Relaxed structures from a DFT study of an O vacancy near the interface of SiO2 on Si(001) (model 3)

They can include metastable forms and reference structures, such as a clean host or a free molecule. Learned potentials proposed many of the starting structures, and made any amorphous part.

A reaction's end (H9NO68Si133), relaxed in r2SCAN:
211
Lattice="10.8886 0 0 0 10.8886 0 0.5359 0.1607 30.0152" pbc="T T T"
O 2.794 8.167 0.11
O 8.289 2.679 0.219
Si 4.398 4.08 0.596
Si 1.634 7.078 0.564
Si 3.925 9.283 0.579
Si 1.276 1.261 0.687
Si 7.228 1.52 0.731
Si 9.125 9.075 0.741
Si 9.398 3.757 0.802
Si 7.441 7.351 0.761
Si 2.809 5.389 1.809
Si 2.829 0.01 1.934
Si 5.561 8.189 1.924
Si 5.664 2.74 2.026
Si 8.307 5.494 1.965
Si 0.084 8.182 1.951
Si 10.918 2.604 2.137
Si 8.284 10.824 2.083
Si 4.206 6.74 3.241
Si 4.217 1.362 3.309
Si 1.479 4.068 3.294
Si 1.453 9.548 3.324
Si 6.966 4.134 3.385
Si 9.707 6.769 3.366
Si 6.827 9.545 3.397
Si 9.622 1.254 3.495
Si 2.846 8.136 4.624
Si 2.847 2.721 4.674
Si 8.287 2.72 4.75
Si 0.161 5.415 4.725
Si 5.546 5.449 4.708
Si 8.272 8.15 4.681
Si 5.524 0.025 4.757
Si 0.14 10.834 4.795
Si 1.497 1.36 6.081
Si 6.911 1.376 6.106
Si 4.2 4.077 6.068
Si 9.677 4.06 6.093
Si 1.516 6.8 6.06
Si 6.923 6.804 6.073
Si 4.169 9.5 6.059
Si 9.627 9.483 6.099
Si 2.86 5.445 7.447
Si 8.296 5.43 7.426
Si 11.017 8.135 7.433
Si 5.558 8.17 7.436
Si 2.835 10.873 7.438
Si 0.138 2.703 7.463
Si 5.56 2.737 7.453
Si 8.286 10.886 7.45
Si 9.652 1.349 8.834
Si 4.198 1.361 8.787
Si 1.504 4.07 8.81
Si 6.942 4.084 8.816
Si 4.22 6.806 8.828
Si 9.666 6.775 8.796
Si 1.47 9.514 8.805
Si 6.911 9.537 8.811
Si 8.29 8.144 10.128
Si 2.873 2.718 10.178
Si 8.291 2.725 10.2
Si 5.597 5.445 10.188
Si 11.027 5.418 10.163
Si 2.843 8.178 10.181
Si 5.547 10.922 10.161
Si 11.017 10.869 10.19
Si 1.52 1.347 11.534
Si 1.505 6.766 11.527
Si 6.964 6.811 11.549
Si 9.624 9.486 11.509
Si 4.193 9.581 11.537
Si 6.878 1.39 11.556
Si 4.247 4.076 11.556
Si 9.679 4.083 11.558
Si 10.971 8.085 12.848
Si 5.585 8.222 12.839
Si 8.212 10.837 12.826
Si 11.067 2.709 12.88
Si 2.915 5.45 12.908
Si 8.329 5.453 12.938
Si 5.568 2.761 13.011
Si 2.859 10.921 12.97
Si 9.601 1.31 14.08
Si 4.29 6.889 14.232
Si 1.444 9.429 14.155
Si 1.575 4.058 14.253
Si 6.886 9.529 14.29
Si 4.212 1.397 14.423
Si 6.974 4.159 14.364
Si 9.674 6.793 14.352
Si 10.896 10.757 15.4
Si 8.383 2.672 15.547
Si 11.112 5.393 15.621
Si 2.829 8.172 15.559
Si 5.783 5.766 15.684
Si 8.28 8.205 15.665
Si 5.58 10.886 15.746
Si 3.068 2.984 15.787
O 1.078 0.904 16.093
Si 10.11 3.648 16.804
Si 4.241 4.64 16.909
Si 1.801 6.564 16.93
Si 9.418 9.776 16.929
Si 7.277 1.165 16.967
Si 4.016 9.584 16.983
Si 0.834 2.014 17.248
O 2.347 2.616 17.275
Si 6.946 7.14 17.288
O 3.03 5.615 17.469
O 8.367 10.926 17.472
H 3.093 10.522 17.683
O 5.046 4.034 18.19
H 9.694 4.029 18.167
O 1.089 7.218 18.244
O 6.796 2.037 18.264
O 10.008 9.012 18.26
Si 5.435 8.515 18.49
O 0.333 1.195 18.556
Si 6.341 3.437 18.942
O 7.582 4.493 19.008
O 9.585 6.466 19.047
Si 10.639 7.708 18.994
Si 7.987 6.077 19.204
O 6.017 9.862 19.263
O 5.007 7.494 19.715
Si 10.964 1.306 20.142
O 5.866 3.128 20.44
O 9.383 1.303 20.539
O 11.08 8.192 20.483
O 0.708 2.718 20.587
Si 5.701 10.463 20.74
O 4.651 0.802 20.765
O 7.673 6.429 20.761
O 0.731 10.862 20.815
O 3.274 2.978 21.059
O 7.073 0.173 21.321
Si 4.73 2.342 21.269
O 1.699 5.083 21.283
Si 4.829 7.687 21.336
Si 10.945 9.511 21.419
Si 1.804 3.458 21.513
Si 8.625 0.353 21.624
O 3.266 7.321 21.618
O 5.092 9.266 21.642
O 9.354 9.795 21.606
H 9.25 4.413 21.657
H 10.093 5.795 21.891
N 9.36 5.21 22.279
Si 2.426 6.13 22.296
O 5.796 6.823 22.292
Si 7.333 6.114 22.378
O 6.932 4.545 22.739
O 5.206 2.479 22.811
O 0.739 9.211 22.847
O 1.379 3.027 23.012
O 8.763 1.018 23.083
O 3.473 5.203 23.111
H 9.708 4.838 23.159
O 1.333 6.711 23.335
Si 6.167 3.473 23.665
H 1.865 3.358 23.777
Si 0.534 8.001 23.904
O 9.867 7.609 23.957
Si 8.403 7.072 24.426
Si 8.059 1.181 24.526
O 7.176 2.535 24.518
O 5.268 4.287 24.737
Si 3.876 5.079 24.661
O 7.148 10.756 24.858
O 2.663 4.193 25.293
O 3.985 6.544 25.313
O 8.697 5.745 25.385
O 7.818 8.259 25.424
O 1.071 8.438 25.354
O 9.274 1.366 25.578
H 2.616 10.429 25.624
O 5.342 8.821 25.729
Si 6.828 9.486 25.833
O 0.714 2.653 26.174
Si 4.453 7.638 26.412
Si 1.975 9.336 26.363
Si 2.003 3.527 26.611
Si 10.107 2.213 26.668
O 9.299 3.598 26.948
Si 8.932 5.187 26.893
O 3.122 8.356 26.999
O 3.121 2.582 27.294
O 6.936 10.113 27.345
O 5.295 4.111 27.405
O 5.301 6.807 27.531
O 1.025 9.971 27.511
O 1.616 4.734 27.604
O 10.171 6.007 27.585
O 5.376 1.393 27.704
O 7.567 5.419 27.727
O 10.309 1.204 27.927
Si 4.572 2.771 27.982
Si 5.992 5.432 28.062
Si 6.164 0.162 28.43
Si 0.531 5.516 28.509
Si 10.983 10.756 28.573
O 9.884 9.722 29.178
O 5.109 10.12 29.244
O 1.325 6.716 29.255
H 7.701 7.268 29.342
O 7.217 0.86 29.438
O 4.413 3.066 29.571
O 10.824 4.459 29.567
H 2.325 2.355 29.695
O 5.774 5.318 29.674
O 0.95 0.294 29.874

A reaction's end (H9NO68Si133), relaxed in r2SCAN:
211
Lattice="10.8886 0 0 0 10.8886 0 0.5359 0.1607 30.0152" pbc="T T T"
O 2.766 8.17 0.121
O 8.269 2.686 0.238
Si 4.401 4.078 0.597
Si 1.605 7.076 0.565
Si 3.884 9.289 0.608
Si 1.272 1.275 0.694
Si 9.116 9.093 0.739
Si 7.213 1.538 0.778
Si 9.38 3.773 0.795
Si 7.43 7.365 0.758
Si 2.799 5.387 1.8
Si 5.547 8.194 1.923
Si 2.801 0.014 1.963
Si 8.292 5.505 1.968
Si 0.067 8.187 1.958
Si 10.903 2.616 2.132
Si 5.647 2.751 2.058
Si 8.278 10.829 2.1
Si 4.196 6.738 3.239
Si 4.204 1.36 3.327
Si 1.473 4.067 3.293
Si 1.433 9.544 3.341
Si 6.96 4.145 3.399
Si 9.695 6.77 3.372
Si 6.817 9.542 3.403
Si 9.619 1.262 3.501
Si 2.838 8.131 4.627
Si 2.835 2.72 4.683
Si 0.154 5.412 4.724
Si 5.534 5.453 4.716
Si 8.261 8.147 4.688
Si 8.28 2.722 4.756
Si 0.128 10.835 4.807
Si 5.517 10.909 4.765
Si 1.491 1.355 6.091
Si 6.907 1.371 6.11
Si 4.194 4.073 6.073
Si 9.675 4.056 6.096
Si 1.511 6.792 6.063
Si 6.916 6.8 6.082
Si 4.163 9.492 6.063
Si 9.618 9.479 6.106
Si 8.292 5.421 7.43
Si 11.012 8.127 7.434
Si 5.551 8.164 7.442
Si 2.831 10.863 7.443
Si 5.555 2.729 7.456
Si 11.02 2.696 7.469
Si 2.854 5.437 7.451
Si 8.278 10.879 7.456
Si 4.198 1.348 8.789
Si 9.649 1.337 8.838
Si 1.503 4.058 8.814
Si 6.942 4.071 8.819
Si 4.217 6.794 8.832
Si 9.665 6.763 8.798
Si 1.468 9.501 8.807
Si 6.907 9.526 8.816
Si 8.287 8.13 10.128
Si 2.872 2.703 10.178
Si 8.289 2.708 10.205
Si 5.597 5.431 10.188
Si 11.027 5.404 10.166
Si 2.841 8.163 10.185
Si 5.545 10.908 10.166
Si 11.015 10.854 10.189
Si 1.523 1.328 11.531
Si 1.508 6.747 11.532
Si 6.968 6.791 11.548
Si 9.624 9.469 11.507
Si 4.195 9.561 11.54
Si 6.879 1.37 11.563
Si 4.25 4.058 11.553
Si 9.682 4.065 11.56
Si 10.968 8.065 12.845
Si 5.589 8.199 12.839
Si 8.215 10.812 12.831
Si 11.072 2.688 12.877
Si 2.923 5.428 12.911
Si 8.332 5.431 12.939
Si 5.569 2.744 13.011
Si 2.86 10.901 12.969
Si 9.609 1.285 14.077
Si 1.444 9.407 14.148
Si 4.306 6.861 14.237
Si 1.585 4.03 14.25
Si 6.893 9.495 14.294
Si 4.214 1.376 14.419
Si 6.98 4.134 14.364
Si 9.678 6.77 14.351
Si 10.9 10.732 15.398
Si 8.391 2.647 15.542
Si 2.827 8.14 15.542
Si 11.121 5.367 15.609
Si 5.803 5.736 15.697
Si 8.282 8.165 15.679
Si 5.588 10.865 15.732
Si 3.073 2.955 15.793
O 1.079 0.878 16.097
Si 10.114 3.631 16.797
Si 4.256 4.606 16.913
Si 1.813 6.527 16.918
Si 4.018 9.557 16.946
Si 9.426 9.742 16.926
Si 7.288 1.134 16.958
Si 0.83 1.994 17.246
O 2.346 2.589 17.278
Si 6.982 7.08 17.331
O 3.045 5.587 17.464
O 8.372 10.892 17.471
H 3.112 10.48 17.688
O 5.066 4.008 18.198
H 9.698 4.022 18.157
O 1.096 7.175 18.23
O 6.808 2.002 18.258
O 10.02 8.975 18.25
Si 5.432 8.47 18.43
O 11.197 1.177 18.548
Si 6.355 3.396 18.949
O 7.596 4.448 19.041
Si 10.668 7.686 18.998
O 9.605 6.455 19.105
O 6.005 9.815 19.219
Si 8.035 6.008 19.301
O 4.956 7.461 19.657
Si 10.978 1.333 20.138
O 5.872 3.061 20.437
O 0.747 2.736 20.537
O 11.165 8.216 20.45
O 9.4 1.373 20.565
O 4.621 0.753 20.734
Si 5.691 10.437 20.68
O 0.763 10.903 20.825
O 7.796 6.271 20.912
O 3.289 2.984 21.034
O 7.072 0.158 21.237
Si 4.714 2.295 21.25
O 1.69 5.077 21.287
Si 4.743 7.655 21.259
Si 10.981 9.529 21.376
O 9.376 9.819 21.424
Si 1.815 3.458 21.501
Si 8.623 0.366 21.563
O 3.191 7.336 21.576
O 5.117 9.214 21.598
O 5.677 6.732 22.206
H 7.983 8.555 22.218
Si 2.381 6.136 22.299
Si 7.152 6.005 22.432
O 6.955 4.401 22.685
O 5.186 2.386 22.799
O 0.663 9.22 22.846
O 1.42 2.969 22.987
O 8.704 0.839 23.102
O 3.458 5.231 23.104
H 6.627 8.795 23.115
N 7.635 8.676 23.165
O 1.33 6.736 23.354
H 8.021 9.549 23.498
Si 6.155 3.373 23.649
H 1.842 3.345 23.767
O 9.82 7.569 23.938
Si 0.469 7.991 23.898
Si 8.3 7.127 24.367
O 7.146 2.44 24.519
Si 8.076 1.126 24.568
Si 3.888 5.079 24.644
O 5.265 4.248 24.677
O 7.218 10.699 25.024
O 2.675 4.223 25.304
O 8.627 5.76 25.338
O 4.069 6.541 25.289
O 0.994 8.454 25.347
O 9.333 1.387 25.538
O 7.804 8.15 25.644
H 2.605 10.395 25.606
O 5.343 8.839 25.804
Si 6.861 9.422 26
O 0.733 2.678 26.181
Si 1.938 9.319 26.347
Si 4.446 7.627 26.433
Si 2.018 3.55 26.621
Si 10.119 2.249 26.654
Si 8.914 5.219 26.829
O 9.288 3.619 26.909
O 3.073 8.309 26.966
O 3.137 2.596 27.291
O 5.314 4.113 27.395
O 10.176 6.014 27.529
O 1.016 9.981 27.504
O 6.94 10.067 27.493
O 1.629 4.744 27.628
O 5.27 6.801 27.57
O 5.391 1.392 27.7
O 7.575 5.436 27.726
O 10.301 1.226 27.912
Si 4.591 2.775 27.976
Si 6.006 5.433 28.067
Si 6.132 0.173 28.494
Si 11.395 5.529 28.489
Si 10.979 10.78 28.562
O 9.881 9.753 29.183
O 1.286 6.727 29.259
H 7.698 7.273 29.339
O 5.033 10.167 29.28
O 7.169 0.876 29.507
O 10.78 4.476 29.544
O 4.437 3.061 29.567
H 2.354 2.378 29.727
O 5.794 5.304 29.681
O 0.959 0.322 29.853

A reaction's end (H9NO68Si133), relaxed in r2SCAN:
211
Lattice="10.8886 0 0 0 10.8886 0 0.5359 0.1607 30.0152" pbc="T T T"
O 2.867 8.21 0.188
O 8.391 2.741 0.278
Si 1.325 1.271 0.741
Si 4.409 4.141 0.699
Si 1.72 7.127 0.673
Si 9.178 9.121 0.741
Si 3.972 9.34 0.675
Si 7.287 1.64 0.829
Si 7.497 7.389 0.77
Si 9.534 3.766 0.891
Si 2.843 5.428 1.916
Si 2.864 0.042 2.013
Si 8.386 5.533 1.965
Si 0.123 8.236 1.989
Si 5.623 8.212 1.956
Si 5.709 2.817 2.108
Si 8.323 10.861 2.096
Si 0.089 2.576 2.237
Si 4.263 6.777 3.293
Si 4.264 1.401 3.353
Si 1.517 4.079 3.357
Si 7.036 4.199 3.421
Si 9.752 6.806 3.389
Si 1.485 9.578 3.379
Si 6.876 9.574 3.416
Si 9.647 1.248 3.555
Si 2.888 2.74 4.718
Si 0.183 5.431 4.748
Si 5.596 5.483 4.744
Si 2.879 8.155 4.656
Si 8.307 8.173 4.697
Si 5.561 0.04 4.773
Si 8.316 2.74 4.774
Si 0.166 10.839 4.848
Si 1.527 1.375 6.103
Si 6.936 1.39 6.117
Si 4.242 4.097 6.085
Si 9.703 4.075 6.109
Si 1.543 6.808 6.073
Si 6.958 6.835 6.093
Si 4.199 9.52 6.071
Si 9.651 9.484 6.127
Si 2.881 5.448 7.448
Si 8.313 5.438 7.427
Si 0.145 8.127 7.441
Si 5.577 8.184 7.44
Si 2.856 10.877 7.443
Si 0.158 2.71 7.468
Si 5.578 2.737 7.458
Si 8.301 10.889 7.454
Si 9.667 1.349 8.821
Si 4.212 1.364 8.783
Si 1.522 4.07 8.804
Si 6.958 4.084 8.799
Si 4.235 6.811 8.813
Si 9.676 6.771 8.794
Si 1.485 9.511 8.789
Si 6.924 9.542 8.809
Si 11.026 5.401 10.144
Si 8.291 8.136 10.114
Si 5.552 10.916 10.146
Si 2.877 2.708 10.165
Si 8.297 2.717 10.17
Si 5.601 5.434 10.154
Si 2.845 8.166 10.155
Si 11.025 10.856 10.161
Si 1.515 1.329 11.502
Si 6.886 1.386 11.52
Si 4.254 4.07 11.519
Si 9.677 4.06 11.529
Si 1.499 6.751 11.485
Si 6.959 6.785 11.512
Si 9.633 9.479 11.476
Si 4.187 9.568 11.498
Si 11.046 2.671 12.843
Si 10.964 8.058 12.802
Si 5.558 8.182 12.777
Si 8.222 10.834 12.777
Si 2.891 5.423 12.852
Si 8.313 5.417 12.894
Si 2.842 10.892 12.925
Si 5.57 2.748 12.96
Si 9.59 1.29 14.073
Si 1.425 9.4 14.108
Si 1.557 4.018 14.185
Si 4.231 6.869 14.164
Si 6.884 9.493 14.174
Si 4.202 1.378 14.337
Si 6.965 4.124 14.326
Si 9.663 6.752 14.284
Si 10.876 10.704 15.368
Si 8.371 2.651 15.547
Si 11.097 5.347 15.543
Si 2.791 8.146 15.525
Si 8.254 8.17 15.549
Si 5.708 5.724 15.572
Si 5.576 10.842 15.597
Si 3.042 2.936 15.707
O 1.08 0.8 16.095
Si 10.145 3.598 16.761
Si 4.183 4.598 16.82
Si 7.238 1.064 16.86
Si 1.75 6.516 16.875
Si 4.01 9.612 16.863
Si 9.384 9.694 16.864
Si 6.858 7.116 17.093
Si 0.843 1.952 17.208
O 2.356 2.552 17.205
O 2.982 5.569 17.401
O 8.333 10.846 17.393
H 3.12 10.57 17.575
O 4.957 3.93 18.083
O 6.608 1.832 18.15
H 9.885 4.005 18.156
O 0.984 7.093 18.191
O 9.938 8.911 18.194
O 7.594 4.26 18.419
Si 5.39 8.524 18.358
O 11.215 1.194 18.542
Si 6.302 3.314 18.722
Si 7.875 5.847 18.786
O 9.429 6.373 18.942
Si 10.525 7.584 18.929
O 6.051 9.79 19.205
O 4.734 7.55 19.51
Si 10.962 1.203 20.133
O 7.138 5.934 20.204
O 5.965 3.134 20.283
O 10.969 8.044 20.421
O 9.374 1.196 20.52
O 4.706 0.832 20.638
O 0.766 2.541 20.686
Si 5.68 10.432 20.656
O 0.692 10.697 20.707
O 3.353 3.031 20.892
Si 4.803 2.38 21.116
Si 4.607 7.707 21.125
Si 10.887 9.373 21.345
O 7.044 10.949 21.34
O 1.649 4.954 21.389
Si 1.891 3.337 21.52
O 3.092 7.282 21.525
O 4.917 9.266 21.495
Si 8.61 0.253 21.607
O 9.309 9.683 21.567
Si 7.112 6.058 21.841
H 8.397 6.722 22.036
O 5.662 6.828 21.978
Si 2.345 6.084 22.317
O 7.029 4.572 22.54
O 5.26 2.546 22.666
O 0.707 9.115 22.77
O 1.722 2.79 23.031
O 8.802 0.893 23.074
O 3.504 5.295 23.132
O 1.282 6.661 23.391
Si 6.259 3.517 23.496
H 2.153 3.236 23.765
H 6.554 7.683 23.947
Si 0.542 7.997 23.922
O 9.857 7.711 24.134
N 7.183 6.923 24.165
O 7.252 2.573 24.355
Si 8.144 1.233 24.501
O 5.408 4.364 24.602
Si 3.998 5.15 24.649
H 6.637 6.192 24.603
O 7.267 10.836 25.004
Si 8.599 7.303 25.05
O 4.218 6.609 25.308
O 1.193 8.492 25.311
O 2.831 4.266 25.352
O 9.347 1.538 25.535
H 2.67 10.525 25.621
O 8.977 5.905 25.778
O 5.628 8.848 25.832
O 8.251 8.571 26.029
O 0.773 2.764 26.131
Si 7.033 9.649 26.093
Si 2.078 9.389 26.335
Si 4.627 7.707 26.435
Si 2.032 3.65 26.615
Si 10.203 2.277 26.676
O 3.276 8.445 26.933
O 9.421 3.624 27.152
Si 9.015 5.192 27.22
O 3.058 2.696 27.416
O 5.222 4.219 27.458
O 1.563 4.89 27.528
O 1.132 9.945 27.528
O 6.979 10.329 27.549
O 5.392 6.882 27.611
O 5.317 1.505 27.775
O 10.431 1.192 27.863
O 7.558 5.334 27.882
Si 4.522 2.879 28.067
O 10.113 6.031 28.08
Si 5.985 5.478 28.165
Si 6.125 0.341 28.573
Si 11.085 10.764 28.563
Si 0.637 5.523 28.687
O 9.964 9.759 29.181
O 1.478 6.722 29.354
H 7.724 7.319 29.356
O 5.099 10.255 29.357
O 7.163 1.077 29.547
O 4.418 3.151 29.659
O 11.137 4.365 29.739
H 2.382 2.405 29.801
O 5.748 5.397 29.769
O 1.037 0.325 29.866

A reaction's end (H9NO68Si133), relaxed in r2SCAN:
211
Lattice="10.8886 0 0 0 10.8886 0 0.5359 0.1607 30.0152" pbc="T T T"
O 2.883 8.202 0.186
O 8.388 2.72 0.252
Si 3.994 9.335 0.648
Si 1.337 1.287 0.704
Si 4.444 4.101 0.669
Si 1.743 7.104 0.653
Si 9.222 9.1 0.716
Si 7.309 1.585 0.783
Si 7.516 7.387 0.754
Si 9.514 3.761 0.871
Si 2.872 5.404 1.886
Si 5.639 8.211 1.942
Si 2.869 0.041 1.981
Si 8.38 5.525 1.958
Si 0.146 8.21 1.98
Si 5.727 2.77 2.077
Si 8.357 10.84 2.077
Si 0.088 2.575 2.209
Si 4.265 1.392 3.338
Si 1.523 4.075 3.334
Si 4.274 6.77 3.273
Si 7.031 4.179 3.401
Si 9.753 6.797 3.381
Si 1.495 9.577 3.359
Si 6.892 9.571 3.402
Si 9.657 1.248 3.54
Si 2.888 8.155 4.638
Si 2.892 2.74 4.706
Si 0.191 5.429 4.737
Si 5.599 5.474 4.731
Si 8.315 8.171 4.694
Si 5.569 0.04 4.759
Si 8.322 2.739 4.762
Si 0.176 10.84 4.835
Si 1.528 1.381 6.099
Si 6.936 1.399 6.109
Si 4.238 4.103 6.081
Si 9.704 4.08 6.101
Si 1.544 6.817 6.063
Si 6.958 6.834 6.088
Si 4.203 9.525 6.059
Si 9.654 9.494 6.123
Si 8.316 5.444 7.429
Si 2.879 5.462 7.446
Si 0.149 8.139 7.44
Si 5.574 8.193 7.435
Si 2.86 10.885 7.439
Si 0.156 2.721 7.467
Si 5.58 2.749 7.456
Si 8.3 10.903 7.451
Si 4.21 1.379 8.783
Si 9.659 1.369 8.826
Si 1.513 4.092 8.806
Si 6.952 4.101 8.808
Si 4.224 6.835 8.816
Si 9.676 6.786 8.796
Si 1.484 9.528 8.794
Si 6.916 9.559 8.805
Si 8.285 8.156 10.11
Si 2.874 2.734 10.16
Si 8.29 2.736 10.188
Si 11.024 5.426 10.161
Si 5.595 5.468 10.157
Si 2.834 8.187 10.175
Si 5.546 10.933 10.155
Si 11.021 10.879 10.164
Si 1.51 1.363 11.503
Si 6.871 1.407 11.54
Si 4.233 4.116 11.515
Si 9.666 4.093 11.548
Si 1.48 6.784 11.524
Si 6.952 6.822 11.523
Si 9.62 9.502 11.473
Si 4.179 9.592 11.519
Si 10.924 8.096 12.834
Si 5.558 8.217 12.807
Si 8.217 10.847 12.789
Si 11.048 2.708 12.853
Si 2.884 5.454 12.886
Si 8.301 5.461 12.916
Si 2.829 10.931 12.935
Si 5.548 2.807 12.952
Si 9.593 1.313 14.062
Si 1.391 9.453 14.12
Si 1.532 4.061 14.227
Si 4.244 6.895 14.2
Si 6.885 9.524 14.218
Si 4.176 1.458 14.326
Si 6.945 4.168 14.336
Si 9.619 6.799 14.343
Si 10.835 10.739 15.406
Si 8.375 2.69 15.508
Si 2.772 8.192 15.505
Si 5.6 0.084 15.557
Si 11.07 5.398 15.59
Si 5.705 5.74 15.648
Si 8.184 8.176 15.666
Si 3.003 2.969 15.757
O 0.979 0.853 16.19
Si 3.973 9.775 16.705
Si 10.077 3.656 16.801
Si 7.25 1.17 16.878
Si 4.155 4.621 16.877
Si 1.742 6.583 16.9
Si 9.339 9.736 16.913
O 2.3 2.594 17.249
Si 0.78 2.008 17.304
Si 6.78 7.13 17.263
O 2.946 5.601 17.419
O 8.302 10.915 17.424
H 3.084 10.706 17.452
H 9.601 4.051 18.14
O 6.693 2.017 18.15
O 4.919 4.009 18.179
O 0.985 7.187 18.21
Si 5.192 8.631 18.232
O 9.929 8.997 18.26
O 11.21 1.27 18.67
Si 6.205 3.362 18.899
O 9.446 6.431 18.931
O 7.424 4.445 18.998
Si 10.527 7.653 18.962
Si 7.865 6.025 19.126
O 4.143 7.78 19.177
O 5.884 9.77 19.215
Si 10.828 1.174 20.232
O 5.717 2.892 20.352
O 9.212 1.058 20.471
O 10.947 8.047 20.478
O 7.611 6.398 20.706
Si 5.542 10.211 20.744
Si 4.223 7.519 20.769
O 0.583 10.685 20.823
O 4.522 0.577 20.892
O 0.515 2.505 20.929
O 3.138 2.813 21.03
O 5.101 6.174 20.987
Si 4.598 2.165 21.255
O 2.77 7.21 21.405
O 4.894 8.871 21.43
Si 10.817 9.335 21.448
O 6.917 10.736 21.409
Si 8.479 0.142 21.606
O 9.218 9.588 21.622
Si 1.726 3.201 21.739
O 1.52 4.829 21.702
Si 6.485 6.028 21.843
Si 2.283 6.056 22.435
O 6.731 4.538 22.463
H 8.695 7.913 22.739
O 5.106 2.425 22.778
H 9.212 6.345 22.933
H 6.37 7.002 22.918
O 0.555 9.083 22.9
O 8.72 0.864 23.022
O 1.639 2.613 23.235
O 3.582 5.411 23.164
N 8.793 7.144 23.385
Si 6.119 3.457 23.519
O 1.404 6.747 23.604
H 2.061 3.093 23.955
Si 0.931 8.188 24.19
O 7.242 2.593 24.292
Si 8.103 1.235 24.461
O 5.331 4.281 24.67
Si 3.971 5.138 24.703
Si 9.105 7.384 25.025
O 2.032 9.004 25.038
O 7.194 10.866 24.966
O 10.625 7.92 25.24
O 2.754 4.237 25.303
O 9.34 1.528 25.461
O 4.146 6.538 25.465
O 8.921 5.91 25.698
O 8.175 8.516 25.729
O 5.605 8.773 25.736
Si 6.995 9.593 25.961
O 0.815 2.679 26.152
H 3.223 10.825 26.282
Si 4.685 7.662 26.496
Si 2.457 9.595 26.493
Si 10.207 2.231 26.623
Si 2.067 3.585 26.616
O 9.46 3.609 27.056
Si 9.063 5.182 27.131
O 3.424 8.444 27.147
O 3.162 2.651 27.344
O 5.318 4.191 27.45
O 1.185 9.943 27.451
O 6.98 10.209 27.464
O 1.644 4.799 27.579
O 5.544 6.863 27.62
O 5.42 1.474 27.741
O 10.389 1.125 27.799
O 7.663 5.285 27.911
O 10.205 6.021 27.934
Si 4.611 2.843 28.027
Si 6.089 5.44 28.165
Si 6.191 0.264 28.511
Si 11.124 10.738 28.501
Si 0.669 5.505 28.651
O 10.042 9.712 29.155
O 1.497 6.705 29.335
H 7.744 7.317 29.34
O 5.135 10.231 29.325
O 7.254 0.966 29.494
O 4.467 3.111 29.619
O 11.089 4.387 29.712
O 1.081 0.359 29.78
H 2.405 2.455 29.801
O 5.815 5.351 29.766
